## bare Ru(0001), C atom (bonded to 2 H and 2 C) of intact adsorbed Si(nPr)Cl3, coverage 0.99 per nm²
r²SCAN ΔSCF on r²SCAN+rVV10 geometries results
remark: its lab check passed, but had no case like this; at best metastable, as a reacted form is lower
core-level C 1s binding energy (from the Fermi level, calibrated to one measured line): 285.03 eV

## CH₃-functionalized a-SiO₂ with 4.1 Si-CH₃ sites per nm², C atom (in a molecule with no bond to the surface; bonded to 2 C and 2 Co) of intact adsorbed dicobalt hexacarbonyl tert-butylacetylene, adsorbate coverage of 0.69 per nm²
r²SCAN ΔSCF on r²SCAN+rVV10 geometries results
remark: its lab check passed, but had no case like this; one small patch, and a learned potential made the glass
core-level C 1s binding energy (from the vacuum level of the adsorbate-free surface, calibrated to one measured line): 289.38 eV

## amorphous HfO₂ surface with OH at an areal density of 6.7 nm⁻², C atom (in C5HF6O2; bonded to O and 2 C; one of 2 alike) of reacted hexafluoroacetylacetone (enol) (split into C5HF6O2 (on Hf) and H (on O)), adsorbate coverage of 0.84 per nm²
PBEsol ΔSCF on r²SCAN+rVV10 geometries results
remark: its lab check passed, but had no case like this; one small patch, and a learned potential made the glass; other products may be lower; less sure, as electrons probably drifted into a level that the hole pulls down
core-level C 1s binding energy (from the vacuum level of the adsorbate-free surface, calibrated to one measured line): 291.87 eV

## adsorbate-free Si(100) with buckled Si-Si dimers in a p(2×2) arrangement, C atom (in C4H10AlO; bonded to H, O and 2 C) of reacted AlMe2(OiPr) (split into C4H10AlO (on Si) and CH3 (on Si)), adsorbate coverage of 0.85 per nm²
HSE06 ΔSCF on r²SCAN+rVV10 geometries results
remark: its lab check passed, but had no case like this; other products may be lower; less sure, as electrons probably drifted into a level that the hole pulls down
core-level C 1s binding energy (from the vacuum level of the adsorbate-free surface, calibrated to one measured line): 292.31 eV

## gaseous 2-dimethylaminoethanol (Hdmae), C atom (bonded to 3 H and N; one of 2 alike), isolated, in vacuum
PBEsol ΔSCF on r²SCAN+rVV10 geometries results
core-level C 1s binding energy (from the vacuum level, calibrated to one measured line): 291.49 eV
core-level C 1s binding-energy shift (relative to C bonded to 4 H in gaseous CH4): 0.65 eV

## bare Ir(111), C atom (bonded to 2 H and O, and to Ir of the surface) of intact adsorbed HCHO, coverage 0.98 per nm²
r²SCAN ΔSCF on r²SCAN+rVV10 geometries results
remark: at best metastable, as a reacted form is lower
core-level C 1s binding energy (from the Fermi level, calibrated to one measured line): 284.31 eV

## bare, unpassivated (0001) surface of the α polymorph of Al₂O₃, C atom (bonded to H and 2 C, and to Al of the surface) of intact adsorbed pyrrole, adsorbate coverage of 0.73 per nm²
PBEsol ΔSCF on r²SCAN+rVV10 geometries results
core-level C 1s binding energy (from the vacuum level of the adsorbate-free surface, calibrated to one measured line): 290.35 eV

## pristine tungsten (110) substrate, C atom (in C6H15O3Si; bonded to 3 H and C; one of 3 alike) of reacted Si(OEt)4 (split into C6H15O3Si (on W) and C2H5O (on W)), adsorbate coverage of 0.88 per nm²
r²SCAN ΔSCF on r²SCAN+rVV10 geometries results
remark: its lab check passed, but had no case like this; other products may be lower
core-level C 1s binding energy (from the Fermi level, calibrated to one measured line): 284.91 eV

## bare (0001) face of beta-Si₃N₄, C atom (bonded to 3 H and N; 2.0 Å above the adsorbate-free surface's top heavy atom) of intact adsorbed SiMe3(NMe2), adsorbate coverage of 0.67 per nm²
r²SCAN ΔSCF on r²SCAN+rVV10 geometries results
remark: its lab check passed, but had no case like this; the surface is metastable, as it has a lower form; at best metastable, as a reacted form is lower
core-level C 1s binding energy (from the vacuum level of the adsorbate-free surface, calibrated to one measured line): 291.41 eV

## Mo(110)-(2×1) with 0.5 ML of O in threefold hollow sites, C atom (in C6H16NSi; bonded to H, N and 2 C; one of 2 alike) of reacted SiH3(NiPr2) (split into C6H16NSi (on O) and H (on Mo)), adsorbate coverage of 0.89 per nm²
r²SCAN ΔSCF on r²SCAN+rVV10 geometries results
remark: its lab check passed, but had no case like this; other products may be lower; the hole is probably overscreened in this small cell
core-level C 1s binding energy (from the Fermi level, calibrated to one measured line): 285.86 eV

## clean amorphous InGaZnO₄ surface, C atom (in C2H5; bonded to 2 H and C, and to Ga of the surface) of reacted GaEt3 (split into C4H10Ga (on O) and C2H5 (on Ga)), adsorbate coverage of 0.86 per nm²
HSE06 ΔSCF on r²SCAN+rVV10 geometries results
remark: its lab check passed, but had no case like this; one small patch, and a learned potential made the glass; other products may be lower
core-level C 1s binding energy (from the vacuum level of the adsorbate-free surface, calibrated to one measured line): 289.47 eV

## clean (110) surface of RuAl, C atom (bonded to 3 H and C; one of 3 alike) of intact adsorbed AlEt3, adsorbate coverage of 1.00 per nm²
RPBE ΔSCF on r²SCAN+rVV10 geometries results
remark: its lab check passed, but had no case like this
core-level C 1s binding energy (from the Fermi level, calibrated to one measured line): 284.13 eV